Formula  Case  Method  Remark  Result
amorphous Ta2O5 with 4.7 OH per nm², carrying the product of O-H* + Ru(EtCp)(dmpd) → O-Ru(EtCp)* + Hdmpd  reaction Ru(EtCp)* + H2 → RuH(EtCp)* + H* (with that H on an atom that held the fragment), 1.27 nm² cell  r2SCAN+rVV10  one patch of a glass that a learned potential made; the precursor's own reaction is doubtful; the slab has a lower form  product-state length of the newly formed H–O bond 0.98 angstrom; product-state length of the newly formed Ru–H bond 1.63 angstrom
hydroxylated monoclinic HfO2(-111), with 2.3 terminal OH and 2.3 bridging OH per nm²  reaction C4H9S* → C4H8 + S* + H* at a full inhibitor layer of butanethiol (bound by BuSH + OH* → C4H9S* + H2O; 3.8 per nm²), 1.31 nm² cell  r2SCAN+rVV10  -  product-state length of the newly formed H–O bond 1.00 angstrom
amorphous SiO2 surface bearing 4.1 OH groups per nm²  reaction C10H23Si* + H2 → C10H24Si + H* at a full inhibitor layer of (dimethylamino)dimethyl(octyl)silane (bound by SiMe2(nOct)(NMe2) + H* → SiC10H23* + C2H7N; 2.8 per nm²), 1.45 nm² cell  r2SCAN+rVV10  one patch of a glass that a learned potential made; the reference surface relaxed to a lower form; the slab has a lower form  product-state length of the newly formed H–O bond 0.96 angstrom
TiN(111), with a full layer of O in the places of the next N, and H on one O in three, carrying the product of O-H* + Ru(EtCp)2 → O-Ru(EtCp)* + EtCpH  reaction Ru(EtCp)* + H2 → RuH(EtCp)* + H* (with that H on an atom that held the fragment), 0.93 nm² cell  r2SCAN+rVV10  the precursor's own reaction is doubtful; the reference surface relaxed to a lower form  product-state length of the newly formed H–O bond 1.06 angstrom; product-state length of the newly formed Ru–H bond 1.66 angstrom
disordered RuO2 layer on Ru(0001), with 3.8 OH per nm² (a model of ruthenium's native oxide), carrying the product of O-H* + MoOCl4 → O-MoOCl3* + HCl  reaction MoOCl3* + H2 → MoHCl3(OH)*, 1.57 nm² cell  r2SCAN+rVV10  one patch of a glass that a learned potential made  product-state length of the newly formed H–O bond 0.97 angstrom; product-state length of the newly formed Mo–H bond 1.74 angstrom
amorphous WO3 with 4.1 OH per nm² (a model of tungsten's native oxide), carrying the product of O-H* + Ru(dmbd)(CO)3 → O-Ru(CO)3(dmbd·H)*  reaction Ru(CO)3(dmbd·H)* + H2 → RuH(CO)3(dmbd·H)* + H* (with that H on an atom that held the fragment), 1.46 nm² cell  r2SCAN+rVV10  a product has no bond to the surface, and might desorb; one patch of a glass that a learned potential made; other bonds change too  product-state length of the newly formed H–O bond 1.00 angstrom; product-state length of the newly formed Ru–H bond 1.66 angstrom